DFT results

Calculations on HfCoAs [Pnma] with r²SCAN yield a volume of 15 Å³ per atom. With HSE06, we obtain for In4Se3S2 [C2/m] a calculated least direct gap of 1.90 eV and a calculated band gap with spin-orbit coupling of 1.62 eV.